DFT results

[rev-vdW-DF2] the reaction cyclo[C(CH(CH3)2)CHCHC(CH3)(O)CHCH]* + O* → cyclo[C(CH(CH3)2)CHCC(CH3)(O)CHCH]* + OH* on Ru(10-15) (remark: this method missed its lab check; a much lower path may exist): activation energy relative to the separately adsorbed reactants = 1.73 eV
[RPBE//rev-vdW-DF2] MoO2Cl2* + Al* → MoO2Cl* + AlCl* step on the (110) surface of Mo (remark: the barrier may be too low, as DFT didn't follow the whole path): activation energy relative to the separately adsorbed reactants = 0.76 eV
[rev-vdW-DF2] reaction Rh(MeCp)* + O* → Rh(cyclo[C(CH2)CHCHCHCH])* + OH* on Rh(111) (remark: this method missed its lab check; the barrier may be too low, as DFT didn't follow the whole path): activation energy relative to the separately adsorbed reactants = 1.07 eV